Compound; Space group; Case; Theory; Result
BSCl; Pnma, no. 62; -; r2SCAN+rVV10; CBM effective mass 0.41 m_0
ZnLaGeBr; R-3m, no. 166; -; r2SCAN+rVV10; theoretical band gap Eg 0.64 eV
RbRe2O2F9; P2/c; -; r2SCAN+rVV10; "occupation n_4p per Rb atom 6.0; occupied Rb 4p band center relative to the valence band maximum -9.09 eV; occupation n_5d per Re atom 3.8; occupied Re 5d band center relative to the valence band maximum -6.28 eV; occupation n_2p per O atom 4.4; occupied O 2p band center relative to the valence band maximum -5.01 eV"
La6Si2SbTe3; C2/m, no. 12; -; r2SCAN+rVV10; "mean Bader effective charge QB of La 1.57 e; mean Bader effective charge QB of Si -1.91 e; mean Bader effective charge QB of Sb -1.63 e; mean Bader effective charge QB of Te -1.32 e"
Bi2Sn4In5; C2/m, no. 12; -; r2SCAN meta-GGA; volume 28.4 Å^3/atom
In3BiTe4; Immm, no. 71; -; r2SCAN+rVV10; DOS at the Fermi level 0.59 per eV per atom
W2AlMnO8; P-1, no. 2; -; r2SCAN+U; "W–O nearest-neighbor distance 1.80 angstrom; Al–O nearest-neighbor distance 1.81 angstrom; Mn–O nearest-neighbor distance 2.01 angstrom"
NpNa2Rb3O6; C2/m, no. 12; Mössbauer signal from 237Np nuclei; r2SCAN meta-GGA; "chemical isomer shift of neptunium with respect to NpAl2 -81 mm/s; quadrupole coupling eQV_zz at the Np site 5.72 mm/s; principal EFG component Vzz at the Np site 2.92 ×10²¹ V/m²; (Vxx − Vyy)/Vzz at the Np site 0.35"
AlPt3Pd6; P2_1/m, no. 11; -; r2SCAN meta-GGA; worst-axis resistivity scaling figure of merit ρ0 × λ 12.9 ×10⁻¹⁶ Ω m²
Rb4P2S6·6H2O; P2_1/c, no. 14; -; r2SCAN meta-GGA; r2SCAN Eg w/o SOC 3.83 eV
C4H8CuF2N2O2; P2_1/c, no. 14; -; r2SCAN+rVV10; elastic tensor component C46 -3.6 GPa
C4H12BrP; P6_3mc, no. 186; -; r2SCAN+rVV10; "B/G 5.51; longitudinal wave velocity 2.63 km/s; transverse wave speed cT 1.00 km/s; Debye velocity 1.14 km/s; TD 151 K; minimum lattice thermal conductivity 0.51 W/m-K"
LaRu2Ga5; Immm; -; r2SCAN meta-GGA; ρ 7.83 g/cm^3
LuLiRb2Br6; Fm-3m, no. 225; -; r2SCAN+rVV10; incompressibility 23 GPa
Ti6OS2; C2/m, no. 12; -; r2SCAN meta-GGA; "plasma frequency ωp 2.25 eV; Fermi velocity vF (rms) 2.41 ×10⁵ m/s; resistivity–mean free path product (ρλ) 25.7 ×10⁻¹⁶ Ω m²; ħω_p,min 2.20 eV; max. plasma freq. 2.32 eV; ρλ product along the best axis 23.9 ×10⁻¹⁶ Ω m²"
AlAu6Ti; C2/m, no. 12; -; r2SCAN meta-GGA; ΔHf -0.27 eV/atom
GaCu2Sr; P6_3/mmc, no. 194; -; r2SCAN meta-GGA; ΔHf -0.28 eV/atom
V3Si2O9H4; P31m, no. 157; -; r2SCAN+U+rVV10; CBM effective mass 0.55 m_0
Lu2NBr3; C2/m, no. 12; -; r2SCAN+rVV10 shifted to the HSE06 gap; "index of refraction at 21° to the a-axis for a wavelength of 589 nm 2.11; index of refraction along b at a wavelength of 589 nm 2.14; principal index of refraction at λ = 589 nm with vibration direction 54° from c 2.19"
TaZn2LaBa2O8; P4/mmm, no. 123; -; r2SCAN meta-GGA; r2SCAN Eg w/o SOC 0.27 eV
K2Ag2HfS4; C222; -; r2SCAN+rVV10; "conduction-band density-of-states effective mass 0.41 m_0; effective conduction band density of states (300 K) 6.5e+18 per cm³; E_CB2 − E_CB1 0.83 eV; effective mass (holes) 0.91 m_0; m*_DOS,h 2.5 m_0; effective density of states at the valence band edge at 300 K 9.8e+19 per cm³"
C6H16F2N4O2; P1; -; r2SCAN+rVV10 shifted to the HSE06 gap; "refractive index n (λ → ∞) 1.57; electronic contribution to the dielectric constant 2.48; refractive index n (λ = 589 nm) 1.59; long-wavelength Δn 0.098; birefringence (λ = 589 nm) 0.103; Vd 62"
Ga3PdNa3O8; R-3m, no. 166; -; r2SCAN + spin-orbit coupling; "VB spin splitting 0.00 meV; spin-splitting parameter α of the valence band 0.00 eV Å; spin-splitting energy ΔE (CB) 0.00 meV; conduction band spin splitting parameter αc 0.00 eV Å"
YPdAuZn; R3m; -; r2SCAN meta-GGA; incompressibility 95 GPa